Calculated properties

compound & case & functional & remark & result \\
\hline
an N vacancy near the interface of SiO2 on the polar faces of GaN & 1.3 Å into the GaN from interface 1, the Ga face, (0001), of GaN against SiO2, at a site bonded to 4 Ga & r²SCAN & one site in one model; the defect moves or rebonds away from this site; includes a wider rearrangement of the stack; the same calculation in HSE06 missed its lab check & transition level above valence band of GaN (+1/0) 2.11 eV \\
an O vacancy near the interface of Al2O3 on GaN(0001) & 0.8 Å into the amorphous Al2O3 from interface 1, the Ga face, (0001), of GaN against Al2O3 & TASK & one site in one model; a lower structure may be missing; the same calculation in HSE06 missed its lab check & transition level above valence band of GaN (+2/0) 1.64 eV \\
vacant N site near the interface of Si3N4 on both polar faces of GaN & 1.2 Å into amorphous Si3N4 from interface 1 (Ga face, (0001), of GaN), site bonded to 1 Ga + 2 Si & r²SCAN & one site in one model; one charge is only metastable; the glass itself may hold the carrier; the same calculation in HSE06 missed its lab check & transition level above valence band of GaN (+3/+2) 0.50 eV; transition level above valence band of GaN (+3/+1) 0.25 eV; transition level above valence band of GaN (+2/+1) -0.01 eV \\